Task: estimate the r2SCAN+rVV10 result for Ga3AlNi2Y2 in Cm.
Answer: density of states within about 0.4 eV of the Fermi level 0.393 states/eV per atom and energy of mixing from YNiGa2 and YNiAl2 in the Cmcm structure -0.620 meV/atom

Q: What does TM give for a neutral sulfur monovacancy (site 5 of 5) in Sn2Hf2S5Se3 in P3m1 (48-site supercell, all Δμ = 0 relative to the elemental phases) (remark: doubtful: it includes the strain energy of another functional's geometry)?
A: The defect formation energy is 4.4 eV.

Q: What does r²SCAN give for Ni3Pd(10-10) in R-3m (4.4-Å-thick slab)?
A: The surface energy is 2.0 J/m².

Q: What does PBEsol give for a (11-20) film of AlSrSiH (t ≈ 8 Å, outermost H atoms replaced with Br)?
A: The ionization potential is 4.4 eV.

Task: estimate the PBEsol result for iron at the cobalt position in GaCoMnTa in F-43m (1 out of 8).
Answer: substitution energy 0.1 eV

Task: estimate the HSE06 result for InScO3 in R3.
Answer: lattice constant a 5.444 Å and lattice constant c 15.06 Å

Q: What does LDA give for SnCu3 in P63/mmc?
A: The density of states within about 0.2 eV of the Fermi level is 0.256 states/eV per atom.

Q: What does HSE06 give for ordered Cs0.5Li0.5Cl in P4/nmm?
A: The volume is 29 Å³ per atom.

Task: estimate the rVV10 result for a neutral indium monovacancy (site 2 of 4) in Ga2In4Se5S in P3m1 (36-site supercell, all Δμ = 0 relative to the elemental phases).
Answer: defect formation energy 2.1 eV

Q: What does r²SCAN give for AgPdSrBa(110) in F-43m (16.2-Å-thick slab)?
A: The density of states within about 0.2 eV of the Fermi level is 0.660 states/eV per atom.

Task: estimate the HSE06 result for the (010) surface of Sr2Ni2As2N in C2/m (9.9 Å film).
Answer: density of states within about 0.2 eV of the Fermi level 0.312 states/eV per atom

Task: estimate the r2SCAN+D3(BJ) result for W3Ta3S6SbTe5 in P31m (short dopant–dopant distance).
Answer: density of states within about 0.4 eV of the Fermi level 0.437 states/eV per atom

Task: estimate the HSE06 result for Mn2SSe2 in R-3m.
Answer: calculated band gap 0.0 eV

Q: What does BEEF-vdW give for lithium at the magnesium position in Ga2MgSe2Te2 in C2 (1 out of 5) (remark: doubtful: the moment doesn't fit the electron count, so bands are partly filled on this k-mesh)?
A: The net spin moment of the cell is 0.688 μB and the largest spin moment on one atom is 0.081 μB.

Q: What does PET-OMat-S (machine-learned potential) give for antimony at the arsenic position in Sc3AsS2 in P-3m1 (1 out of 4)?
A: The substitution energy is 1.4 eV.

Task: estimate the rVV10 result for a sheet of ZrHf4Se8Te2 in Cm (1-layer).
Answer: energy of formation -1.1 eV per atom

Task: estimate the HSE06 result for a (100) film of V3Ga2 (about 10 Å thick, with In for the outermost Ga).
Answer: density of states within about 0.2 eV of the Fermi level 0.508 states/eV per atom

Q: What does r²SCAN give for sulfur at the selenium position (site 1 of 3) in a sheet of gallium selenide (1 out of 18)?
A: The electron affinity is 3.5 eV.

Task: estimate the PBEsol result for AgSbH4F2 in I4/mmm.
Answer: density of states within about 0.4 eV of the Fermi level 0.088 states/eV per atom

Task: estimate the MGGAC result for Ga3ZnZr2 in R-3m.
Answer: density of states within about 0.4 eV of the Fermi level 0.437 states/eV per atom

Task: estimate the AM05 result for a neutral aluminum monovacancy (site 2 of 6) in Al6CuRu3 in Amm2 (30-site supercell, all Δμ = 0 relative to the elemental phases) (remark: doubtful: it includes the strain energy of another functional's geometry).
Answer: defect formation energy 1.8 eV

Q: What does PBEsol give for cubic magnesium germanide(111) (11.0-Å-thick slab)?
A: The ionization potential is 3.3 eV.

Q: What does r2SCAN+rVV10 give for Te substituting for Br (next to 3 Mn) in a sheet of PbMn2Br6 (1 in 18)?
A: The net spin moment of the cell is 29 μB and the largest spin moment on one atom is 4.623 μB.

Task: estimate the HSE06 result for Sn2Ti5 in C2/m.
Answer: density of states within about 0.4 eV of the Fermi level 0.671 states/eV per atom